{"formula": "monoclinic ordered SrSbO₂Br₀.₅Cl₀.₅", "sg": "Pm", "xc": "r2SCAN", "E_form [eV atom⁻¹]": -2.28}
{"formula": "tetragonal KTaN₂", "sg": "I-42d", "xc": "HSE06", "E_form [eV atom⁻¹]": -0.96}
{"formula": "hexagonal Ti₅In", "sg": "P-62m", "xc": "HSE06", "remark": "doubtful: it includes the strain energy of another functional's geometry", "E_form [eV atom⁻¹]": -0.06}
{"formula": "SrLaAu3", "sg": "Cmcm", "xc": "r2SCAN+rVV10", "remark": "doubtful: it includes the strain energy of another functional's geometry", "E_form [eV atom⁻¹]": -0.80}
{"formula": "Co6HfZrTiSi6", "sg": "Fmm2", "xc": "r2SCAN+rVV10", "E_form [eV atom⁻¹]": -0.68}
{"formula": "Pt2NiAl4", "sg": "R-3m", "xc": "LDA", "remark": "doubtful: it includes the strain energy of another functional's geometry", "E_form [eV atom⁻¹]": -0.91}
{"formula": "MnNi5", "sg": "P-62m", "xc": "PET-OMat-S (machine-learned potential)", "E_form [eV atom⁻¹]": -0.05}
{"formula": "trigonal TlPtAsO₆", "sg": "P312", "xc": "HSE06", "E_form [eV atom⁻¹]": -0.89}